Simulation summary

Q: What does r2SCAN+rVV10 give for Sc<sub>3</sub>InO (Pm-3m, No. 221)?
A: The bulk modulus is 109 GPa.

Q: What does r2SCAN+rVV10 give for BaMnPF (P4/nmm, No. 129)?
A: The bulk modulus is 60 GPa.

Q: What does r2SCAN+U give for Y<sub>2</sub>MnFeO<sub>6</sub> (P2<sub>1</sub>/c, No. 14)?
A: The net magnetic moment is 0.00 μB per atom.

Q: What does r2SCAN+rVV10 give for LiRhGa2 (Fm-3m)?
A: The elongation of the equilibrium shape is 1, the flatness of the equilibrium shape is 1, the mean surface energy of the equilibrium shape is 1.264 J/m², the formation energy of a 5 nm particle is -0.441 eV per atom and the sphericity of the equilibrium shape is 0.96.